According to transition-state theory on optB88-vdW//r2SCAN+rVV10, the reaction [C5H7O2]* + RuCp2 → C5H5* + [C5H7O2]Ru(C5H5) (RuCp2 = bis(cyclopentadienyl)ruthenium) at a full inhibitor layer of acetylacetone (enol) (bound by Hacac + NH2* → C5H7O2* + NH3; 3.4 per nm²), less one molecule per cell, on amorphous Si3N4 with 4.3 NH2 and 4.3 NH per nm² (1.16 nm² cell, gas at 10 Pa) (remark: not checked against measurements; from a constrained structure, not a true saddle; its edge-sharing tetrahedra may be unusually reactive; one patch of a glass that a learned potential made; the slab has a lower form; with estimated vibrations) has a log10 of the rate constant of the reaction from the adsorbed state in s⁻¹ (250 °C) of -41.1.
According to transition-state theory on HSE06-D3(BJ)//r2SCAN+rVV10, the reaction O-[C6H12BO2]* + MoCl5 → O-MoCl4* + [C6H12BO2]Cl at a full inhibitor layer of pinacolborane (bound by HBpin + H* → BC6H12O2* + H2; 2.8 per nm²), less one molecule per cell, on a-SiO2 slab with 4.1 surface OH per nm² (1.45 nm² cell, gas at 10 Pa) (remark: not checked against measurements; one patch of a glass that a learned potential made; the slab has a lower form; with estimated vibrations) has a log10 of the rate constant of the reaction from the adsorbed state in s⁻¹ (400 °C) of -2.6.
At the transition-state theory on HSE06-D3(BJ)//r2SCAN+rVV10 level, the reaction SiMe3(NHSiMe3) → SiMe3* + NHSiMe3* (SiMe3(NHSiMe3) = hexamethyldisilazane) on amorphous HfO2 with 6.7 OH per nm² (1.19 nm² cell, gas at 10 Pa) (remark: r2SCAN+rVV10 missed its lab check on sticking probabilities; one patch of a glass that a learned potential made; with estimated vibrations) shows a log10 of the rate constant of the reaction from the adsorbed state in s⁻¹ (250 °C) of -0.8.
According to transition-state theory on ωB97M-V//r2SCAN+rVV10, the reaction [C5H7O2]* + MoO2Cl2 → Cl* + [C5H7O2]MoO2Cl* at a full inhibitor layer of acetylacetone (enol) (bound by Hacac + OH* → C5H7O2* + H2O; 3.0 per nm²), less one molecule per cell, on hydroxylated monoclinic ZrO2(-111), with 4.5 bridging OH per nm² (1.33 nm² cell, gas at 10 Pa) (remark: not checked against measurements; the reference layer relaxed to a lower form; with estimated vibrations) has a log10 of the rate constant of the reaction from the adsorbed state in s⁻¹ (400 °C) of 4.4.
According to transition-state theory on optB88-vdW//r2SCAN+rVV10, the reaction O-[C6H11]* + MoCl5 → O-MoCl4* + [C6H11]Cl at a full inhibitor layer of 3-hexyne (bound by hexyne + H* → C6H11*; 2.7 per nm²), less one molecule per cell, on amorphous MoO3 surface bearing 4.1 OH groups per square nanometer, a model of the native oxide on Mo metal (1.46 nm² cell, gas at 10 Pa) (remark: not checked against measurements; from a constrained structure, not a true saddle; one patch of a glass that a learned potential made; with estimated vibrations) has a log10 of the rate constant of the reaction from the adsorbed state in s⁻¹ (400 °C) of -2.1.
At the transition-state theory on HSE06-D3(BJ)//r2SCAN+rVV10 level, the reaction O-H* + Ru(tmm)(CO)3 → O-Ru(CO)3(tmm·H)* (Ru(tmm)(CO)3 = tricarbonyl(trimethylenemethane)ruthenium) at a full inhibitor layer of ethanol (bound by EtOH + OH* → C2H5O* + H2O; 5.4 per nm²), less one molecule per cell, on a-Al2O3 slab with 7.2 surface OH per nm² (1.11 nm² cell, gas at 10 Pa) (remark: not checked against measurements; one patch of a glass that a learned potential made; the slab has a lower form; with estimated vibrations) shows a log10 of the rate constant of the reaction from the adsorbed state in s⁻¹ (250 °C) of -17.2.
According to transition-state theory on optB88-vdW//r2SCAN+rVV10, the reaction [C5H7O2]* + Mo(NMe2)4 → NMe2* + [C5H7O2]Mo(NMe2)3* (Mo(NMe2)4 = tetrakis(dimethylamido)molybdenum) at a full inhibitor layer of acetylacetone (enol) (bound by Hacac → C5H7O2* + ½ H2; 2.7 per nm²), less one molecule per cell, on bare W(110) surface (1.48 nm² cell, gas at 10 Pa) (remark: not checked against measurements; from a constrained structure, not a true saddle; its electronic state is in doubt; with estimated vibrations) has a log10 of the rate constant of the reaction from the adsorbed state in s⁻¹ (250 °C) of -17.3.
At the transition-state theory on optB88-vdW//r2SCAN+rVV10 level, the reaction [C2H3O2]* + Ru(chd)(CO)3 → [C2H3O2]Ru(chd)(CO)2* + CO (Ru(chd)(CO)3 = tricarbonyl(1,3-cyclohexadiene)ruthenium) at a full inhibitor layer of acetic acid (bound by AcOH → C2H3O2* + ½ H2; 5.6 per nm²), less one molecule per cell, on bare TiN(100) (1.78 nm² cell, gas at 10 Pa) (remark: not checked against measurements; from a constrained structure, not a true saddle; its electronic state is in doubt; with estimated vibrations) shows a log10 of the rate constant of the reaction from the adsorbed state in s⁻¹ (250 °C) of -19.9.
At the transition-state theory on HSE06-D3(BJ)//r2SCAN+rVV10 level, the reaction Mo(CO)5* + H2 → Mo(CO)4(H2)* + CO on amorphous Ta2O5 with 4.7 OH per nm², carrying the product of Mo(CO)6 → Mo(CO)5* + CO (1.27 nm² cell, gas at 10 Pa) (remark: not checked against measurements; one patch of a glass that a learned potential made; the adsorbed and transition states count from slightly different forms of the surface; the ligand could probably leave far faster unaided; the reference surface relaxed to a lower form; the saddle may be that of another motion; the slab has a lower form) shows a log10 of the rate constant of the reaction from the adsorbed state in s⁻¹ (250 °C) of 3.9.
At the transition-state theory on optB88-vdW//r2SCAN+rVV10 level, the reaction Hf(OiPr)4 → C12H27HfO4* + H* (by C-H scission; Hf(OiPr)4 = tetraisopropoxohafnium) at a full inhibitor layer of acetylacetone (enol) (bound by Hacac → C5H7O2* + ½ H2; 2.7 per nm²) on bare Cu(111) (1.48 nm² cell, gas at 10 Pa) (remark: not checked against measurements; an unconfirmed saddle; the inhibitors move aside, over an unknown barrier; with estimated vibrations) shows a log10 of the rate constant of the reaction from the adsorbed state in s⁻¹ (250 °C) of 3.3.
At the transition-state theory on optB88-vdW//r2SCAN+rVV10 level, the reaction Mo(CO)6 → Mo(CO)5* + CO* at a full inhibitor layer of benzenethiol (bound by PhSH → C6H5* + S* + ½ H2; 2.0 per nm²) on bare Mo(110) surface (1.54 nm² cell, gas at 10 Pa) (remark: not checked against measurements; with estimated vibrations) shows a log10 of the rate constant of the reaction from the adsorbed state in s⁻¹ (250 °C) of 4.1.
At the transition-state theory on rev-vdW-DF2//r2SCAN+rVV10 level, the reaction [C2F3O2]* + HfCp(NMe2)3 → NMe2* + [C2F3O2]Hf(C5H5)(NMe2)2* (HfCp(NMe2)3 = (cyclopentadienyl)tris(dimethylamido)hafnium) at a full inhibitor layer of CF3COOH (bound by CF3COOH → C2O2F3* + ½ H2; 6.3 per nm²), less one molecule per cell, on bare Ru(0001) surface (1.57 nm² cell, gas at 10 Pa) (remark: not checked against measurements; from a constrained structure, not a true saddle; the adsorbed precursor is ionized, so this holds only at about one per cell; with estimated vibrations) shows a log10 of the rate constant of the reaction from the adsorbed state in s⁻¹ (250 °C) of -39.6.
At the transition-state theory on optB88-vdW//r2SCAN+rVV10 level, the reaction Si-H* + SiMe3(NMe2) → Si-SiMe3* + HNMe2 (SiMe3(NMe2) = (dimethylamino)trimethylsilane) on Si(100)-(2×1), with one NH2 and one H on each dimer, and every NH2 on the same side of the row (1.18 nm² cell, gas at 10 Pa) (remark: r2SCAN+rVV10 missed its lab check on sticking probabilities; a higher saddle may lie on the way; the saddle covers only part of the step; with estimated vibrations) shows a log10 of the rate constant of the reaction from the adsorbed state in s⁻¹ (250 °C) of -4.8.